Calculated properties

HfO2 in Pca21, interstitial Na / DD-RSH-CAM / nearest-neighbour distance d$_{NN}$ of Na (neighbour: O), charge +1: 1.98 angstrom
monoclinic ZrO2 in P21/c, interstitial Na / DFT-HSE06 / nearest-neighbour distance d$_{NN}$ of Na (neighbour: O), charge +1: 2.04 angstrom / nearest-neighbour distance d$_{NN}$ of Na (neighbour: O), charge 0: 2.05 angstrom